Rh2Ta (Cmcm, No. 63), (0 0 1) face, 9.7-Å-thick slab by HISS -> density of states within about 0.2 eV of the Fermi level 0.427 states/eV per atom